Calculated properties

[r²SCAN+rVV10] Pt3Sn(111) on CaMoO4(112) (scheelite structure) (remark: this method failed a lab check: a work of adhesion's change between two substrates): interface separation energy = 0.63 J/m², work of adhesion W_ad (at most 2γ_metal) = 0.63 J/m², contact angle (CA) = 129 degrees
[r²SCAN+rVV10 with HSE06 band edges] cubic ZrO2(111)/tetragonal BaS3(100) heterostructure: VBM of ZrO2 relative to BaS3 = -2.21 eV, CBM of ZrO2 relative to BaS3 = 0.33 eV
[r²SCAN+rVV10] tetragonal AlInAs2(100) [zincblende (110)]/trigonal HfSe2(0001): work of separation per unit area = 0.23 J/m², shortest distance across the interface = 3.31 angstrom, dipole-induced potential shift at the interface = -0.10 eV
[r²SCAN+rVV10 with HSE06 band edges] orthorhombic MoO3(100)/tetragonal AlGaAs2(100) [zincblende (110)] heterostructure: VBM of MoO3 relative to AlGaAs2 = -2.96 eV, CBM of MoO3 relative to AlGaAs2 = -1.51 eV
[r²SCAN] B in place of Si at the interface of TiSi(101) on Si(001), 1.69×10¹⁴ per cm² (remark: a lone dopant may differ; an idealized interface; this method failed its lab check): E_seg (from bulk Si) = -0.70 eV, ΔE_seg (TiSi bulk → interface) = -0.46 eV, relative solute energy in bulk TiSi (solute in bulk Si taken as zero) = -0.24 eV, change in the conduction-band Schottky barrier with dopant segregation (doped − undoped) = 0.03 eV
[r²SCAN+rVV10] Ru(0001)/Mg-ended KMgF3(001) stack: equilibrium interfacial distance d_0 = 2.50 angstrom
[r²SCAN+rVV10] cubic ScPt(110)/cubic TbHg(110): work of separation per unit area = 2.17 J/m², shortest distance across the interface = 2.96 angstrom, contact potential difference = 0.00 eV
[r²SCAN+rVV10 with HSE06 band edges] tetragonal WSi2(101)/monoclinic As2S3(010) stack (remark: this method failed a lab check: a barrier's change between two metals on one substrate): n-type Schottky barrier height = 0.94 eV, p-type Schottky barrier height = 1.76 eV